First-principles data

We ran r2SCAN meta-GGA on monoclinic Pt13In9 (C2/m) and found that its states at the Fermi level is 0.32 per eV per atom.

When hexagonal Ti5As3N (P63/mcm) is calculated with r2SCAN meta-GGA, the mean Bader charge (Ti) is 1.33 e, the mean Bader charge (As) is -1.63 e and the mean Bader charge (N) is -1.75 e.

We ran r2SCAN meta-GGA on LaMg5Rh2 (Immm) and found that its resistivity times mean free path along worst axis is 18.6 ×10⁻¹⁶ Ω m².

When tetragonal YNiRhGa2 (P4/nmm) is calculated with r2SCAN meta-GGA, the plasma frequency is 4.42 eV, the rms Fermi velocity is 4.96 ×10⁵ m/s, the resistivity times mean free path is 13.2 ×10⁻¹⁶ Ω m², the lowest plasma frequency is 3.51 eV, the highest plasma frequency is 4.81 eV and the resistivity times mean free path along best axis is 11.1 ×10⁻¹⁶ Ω m².

We ran r²SCAN+U on triclinic Ca2Mo3O8 (P-1) and found that its shear modulus is 48.4 GPa, its Young's modulus is 129 GPa, its Poisson ratio is 0.33, its density is 4.72 g/cm³, its hydrostatic bulk modulus is 123 GPa and its universal anisotropy index is 0.56.

When orthorhombic Y2PdPtIn4 (Amm2) is calculated with r2SCAN meta-GGA (remark: metallic, and in good metals electrons carry most of the heat), the bulk over shear modulus is 2.26, the longitudinal sound speed is 4.14 km/s, the transverse sound speed is 2.19 km/s, the mean sound speed is 2.44 km/s, the Debye temperature is 260 K and the minimum lattice thermal conductivity is 0.60 W/(m K).

When monoclinic YTh3O8 (C2/m) is calculated with r2SCAN meta-GGA, the hole mass (along b) is 2.1 m_e, the hole mass (at 5° from the normal to the bc plane) is 3.2 m_e and the hole mass (at 5° from c) is 4.6 m_e.

When hexagonal Hf5FeSn3 (P63/mcm) is calculated with r2SCAN meta-GGA, the field gradient Vzz (Fe) is -3.47 ×10²¹ V/m², the field gradient's asymmetry (Fe) is 0.00, the field gradient Vzz (Sn) is -9.50 ×10²¹ V/m² and the field gradient's asymmetry (Sn) is 0.69.